Simulation summary

r2SCAN+SOC gives a (010) slab of Mo1 Nb1 P3 Ta1 [Cm] (6.5 Å film) a DOS within ~0.2 eV of E_F of 0.695 states/eV per atom.
WC gives Al1 B2 Ca1 Ga1 O7 [R3c] a calculated band gap of 4.50 eV.
DFT-r2SCAN predicts that a (001) slab of A15 Fe (9.4 Å film) has a DOS within ~0.2 eV of E_F of 0.750 states/eV per atom, a spin polarization ratio near the Fermi energy of -59.92 % and a largest local magnetic moment (spin contribution) of 3.093 μ_B.
DFT-HSE06 gives La on the W site (La_{W}) in wolframite-type MgWO₄ (1 in 8) (remark: doubtful: two programs disagree under PBEsol) a substitution energy of 5.25 eV.
DFT-r2SCAN gives a neutral Ru vacancy (14-fold site) in Ru6GeSi5 [Pmmm] (24-atom cell) a DOS within ~0.4 eV of E_F of 0.261 states/eV per atom.
HISS predicts that a (112̄0) slab of I1 Na1 Ni1 O6 [P312] (9.9 Å film) has a net magnetic moment μ of 0.11 Bohr magnetons per atom.
PET-OMat-S (machine-learned potential) gives a (110) slab of Hf2 Ni1 Ta1 [P4/mmm] (11.0 Å film) a γ_surf of 1.71 J/m2.
rVV10 gives a 2D sheet of Mo2 S3 Te3 W1 [Cm] (2 layers) a cleaving energy of 0.64 J/m2.
DFT (LDA) gives a 2D sheet of Se4 Te1 Zr1 [P2/m] (2 layers) a cleaving energy of 0.27 J/m2.
HSE06+D3 predicts that Hf3 S4 Se1 Te1 [Cm] has a volume of 24.9 Å³/atom.
DFT-r2SCAN gives a (100) slab of Pt3 W1 [Pmmn] (4.5 Å film) a mean nearest-neighbour (NN) spacing of 2.584 angstrom, a distance between the top and bottom atomic planes of the slab of 2.599 angstrom and a minimum interatomic distance of 2.569 angstrom.
DFT-HSE06 predicts that Na2AgAuPb2Se4 [P-1] has an enthalpy of mixing ΔH_mix from the P2/c end members NaAuPbSe₂ and NaAgPbSe₂ of -2.427 meV per atom.
DFT-PBEsol predicts that Fe5 Si4 W1 [P4/mmm] (remark: without LO-TO splitting) has an ω_max(Γ) of 490 1/cm.
WC predicts that a (010) slab of Bi1 O8 Sc2 W1 [Cmmm] (3.4 Å film) (remark: doubtful) has a vacuum work function of 5.72 eV.
r2SCAN+D3(BJ) predicts that Al1 In1 Pd4 Pt2 [I4/mmm] has a DOS within ~0.4 eV of E_F of 0.706 states/eV per atom and an enthalpy of mixing ΔH_mix from the Fm3̄m end members Pd₆AlIn and Pt₆AlIn of -3.714 meV per atom.
r2SCAN+rVV10 gives a (100) slab of Co1 Ge2 Ti1 [P4/nmm] (9.2 Å film) a γ_surf of 2.07 J/m2.
DFT-HSE06 predicts that ordered Ba₀.₅Ca₁.₅Ge [Pmc2₁] has an enthalpy of formation of -0.63 eV per atom.
DFT-PBEsol gives Sb on the Te site (Sb_{Te}) (next to 1 Ag and 2 In) in Ag1 Al1 In4 Te8 [P4̄2m] (1 in 16) (remark: doubtful) a net magnetic moment of the simulation cell (spin only) of 0.199 μ_B and a largest local magnetic moment (spin contribution) of 0.048 μ_B.
DFT-PBEsol predicts that a neutral Pu vacancy defect (v_{Pu}) in O3 Pu2 [P3̄m1] (30-atom cell, O-rich) (remark: doubtful) has a formation energy of -4.48 eV.
DFT-r2SCAN predicts that a (111) slab of L12 TaRh₃ (4.4 Å film) has a DOS within ~0.2 eV of E_F of 1.010 states/eV per atom.
GAM gives Ca4 Po1 Te3 [Pm3̄m] a volume of 35.2 Å³/atom.
PET-OMat-S (machine-learned potential) predicts that the (110) surface of Ti3Cu2Ga [P4/mmm] (3.9 Å film) has a γ_surf of 1.58 J/m2.
MS-B86bl gives a 2D sheet of Te1 Ti1 [P4/nmm] (1 layer) a DOS within ~0.2 eV of E_F of 0.814 states/eV per atom.
HSE12s gives a (100) slab of Ge1 Y1 Zr1 [I4/mmm] (8.2 Å film) a DOS within ~0.2 eV of E_F of 1.006 states/eV per atom.